Calculated properties

Crystal  Space group  System  Theory  Remark  Result
Cu2O  Pn-3m  C atom occupying an O lattice site  HSE06 hybrid DFT  spin-orbit coupling matters here, and is left out; a charge may not be stable  (+1/0) donor level above the valence band 0.03 eV; (+1/0) donor level below the conduction band 2.01 eV
zinc-blende GeSi  F-43m  Ni on Si's site  r2SCAN with HSE06 band edges  less sure for a partly filled d or f shell; a charge may not be stable; this method missed its lab check  (-1/-2) double acceptor level above the valence band 1.04 eV; (-1/-2) double acceptor level below the conduction band 0.05 eV
sinoite (Si2ON2)  -  P in an interstitial position  r2SCAN with HSE06 band edges  a lower state may be missing; the host's gap may be too narrow  (+1/0) donor level above the valence band 2.51 eV; (+1/0) donor level below the conduction band 4.10 eV; (0/-1) acceptor level above the valence band 3.47 eV; (0/-1) acceptor level below the conduction band 3.14 eV
ZnInGaO4  R3m  Se atom occupying an O lattice site, on the 3a site with 1 Ga + 3 Zn neighbours at a mean 1.98 Å  G₀W₀@r2SCAN + r2SCAN relaxation energies  a lower state may be missing; the host's gap may be too narrow; not converged with the cell's size; not checked against measurements  (+2/+1) double donor level above the valence band 1.44 eV; (+1/0) donor level above the valence band 1.20 eV
Si-I  -  substitutional Zn adjacent to substitutional B, net spin 0 μB at charge -1 and 1 μB at charge -2  HISS  the pair isn't bound at some charges; this method missed its lab check  (-1/-2) double acceptor level above the valence band 1.08 eV; (-1/-2) double acceptor level below the conduction band 0.34 eV
adatom of O on free-standing monolayer WSe2 (2H) under 2% biaxial compression  -  -  rev-vdW-DF2  the same atoms are lower as another defect; such values missed their lab check  (0/-1) acceptor level above the valence band 1.84 eV; (0/-1) acceptor level below the conduction band -0.29 eV; ε(0/-1) vs. vacuum -3.40 eV
monoclinic HfO2  -  Ta in an interstitial position  DD-RSH-CAM  a lower state may be missing; spin-orbit coupling matters here, and is left out; less sure for a partly filled d or f shell; an unsure finite-size correction; this method missed its lab check  (+5/+4) transition level above the valence band 2.88 eV; (+5/+4) transition level below the conduction band 3.90 eV
quartz-type GeO2  -  F atom occupying an O lattice site  G₀W₀@r2SCAN + r2SCAN relaxation energies  the host's gap may be too narrow; the carriers probably lie mostly on the host's atoms; not converged with the cell's size; not checked against measurements  (+1/-1) transition level above the valence band 4.84 eV
4H-SiC  P63mc  Ni on Si's site, in its lowest form at each charge  r2SCAN meta-GGA  not checked against measurements  (-1/-2) double acceptor level above the valence band 2.14 eV; d(E_T − E_V)/dp, -1/-2 level 8 meV/GPa; linear pressure coefficient of E_CBM − ε(-1/-2) -6 meV/GPa
α-quartz SiO2  -  F atom occupying an O lattice site, net spin 0 μB at charge +1 and 1 μB at charge 0  DD-r2SCAN  one charge is never the lowest (negative U)  (+1/0) donor level above the valence band 7.18 eV; (+1/0) donor level below the conduction band 3.40 eV
beta-Si3N4  -  Pb atom occupying a Si lattice site, net spin 1 μB at charge -1 and 0 μB at charge -2  HISS  one charge is never the lowest (negative U); it has rearranged away from the named sites; this method missed its lab check  (-1/-2) double acceptor level above the valence band 3.13 eV; (-1/-2) double acceptor level below the conduction band 3.49 eV
HfZrO4  Cmmm  Na atom occupying a Zr lattice site  r2SCAN with HSE06 band edges + a polaron self-interaction correction  a charge may not be stable; the host's gap may be too narrow; the carriers probably lie mostly on the host's atoms  (-2/-3) triple acceptor level above the valence band 1.05 eV; (-2/-3) triple acceptor level below the conduction band 4.25 eV